Computed values

Within PBEsol on HSE06 geometries, Pt on Al's site in wurtzite AlN (space group P63mc) (charge +1, spin 1, about C3v symmetry, nucleus: N with 3 Al at 1.94 Å and 1 Pt at 2.03 Å, 2.03 Å from the atom with the most spin) is found to have an isotropic ¹⁴N hyperfine coupling a of 0.28 MHz, an axial ¹⁴N hyperfine coupling b (A∥ = a + 2b) of -0.79 MHz, a quadrupole coupling eQVzz/h of ¹⁴N of 4.43 MHz and a net spin on the atom (in its Voronoi cell) of 0.054 electrons.

A Mn–Zn defect pair (Mn(Ga)–Zn(Ga)) in gallium nitride (charge 0, spin 3/2, about Cs symmetry, nucleus: N with 1 Mn at 1.81 Å, 2 Ga at 1.97 Å and 1 Zn at 2.13 Å, 1.81 Å from the atom with the most spin) was studied in r2SCAN on HSE06 geometries (remark: in a test radical the isotropic part was over 25% off the all-electron value), where its isotropic ¹⁴N hyperfine coupling a equals -2.82 MHz and its axial ¹⁴N hyperfine coupling b (A∥ = a + 2b) equals -1.68 MHz.

Within HSE, Mg on Hf's site next to N on O's site in monoclinic HfO2 (space group P21/c) (charge 0, spin 1/2, on the O site with 3 Hf at a mean 2.08 Å, about C1 symmetry, nucleus: N with 1 O at 1.37 Å, 2 Hf at 2.21 to 2.24 Å and 1 Mg at 2.37 Å, part of the defect and with the most spin) is found to have an isotropic ¹⁴N hyperfine coupling a of 30.4 MHz, an axial ¹⁴N hyperfine coupling b (A∥ = a + 2b) of 36.8 MHz, a quadrupole coupling eQVzz/h of ¹⁴N of -6.67 MHz, a field-gradient asymmetry η of 0.48, a net spin on the atom (in its Voronoi cell) of 0.710 electrons and a net s spin on the atom (in its PAW sphere) of 0.020 electrons.

A Mg–O defect pair (Mg(B)–O(N)) in h-boron nitride (space group P63/mmc, No. 194) (at the measured lattice, charge -1, spin 1/2, about Cs symmetry, nucleus: N with 3 B at 1.43 to 1.45 Å, 4.11 Å from the atom with the most spin, mean of 2 alike) was studied in PBEsol on HSE06 geometries, where its isotropic ¹⁴N hyperfine coupling a equals 0.82 MHz, its axial ¹⁴N hyperfine coupling b (A∥ = a + 2b) equals 0.12 MHz, its quadrupole coupling eQVzz/h of ¹⁴N equals 0.24 MHz and its net spin on the atom (in its Voronoi cell) equals 0.002 electrons.